Computed values

Cs2Sn(PO4)2 (space group P-3) | r2SCAN | per-atom electron population of the occupied Cs(5p) states 5.9 | Cs 5p-band center vs. VBM (occupied states) -6.18 eV | per-atom electron population of the occupied Sn(5s) states 0.6 | Sn 5s-band center vs. VBM (occupied states) -8.19 eV | per-atom electron population of the occupied Sn(5p) states 0.9 | Sn 5p-band center vs. VBM (occupied states) -5.66 eV
K₈SnSb₄ (space group Fd3̄m), 121Sb Mössbauer resonance | r²SCAN+rVV10 | antimony isomer shift referenced to InSb 0.63 mm/s | quadrupole coupling eQV_zz at the Sb site -16.85 mm/s | EFG V_zz (Sb) 38.4 ×10²¹ V/m² | η_Q(Sb) 0.00
MgPd₃Au₃ (space group P6₃/m) | r2SCAN | formation energy per atom -0.33 eV/atom
Ag₅Sn (space group C2) | r2SCAN | Fermi-level density of states 0.29 per eV per atom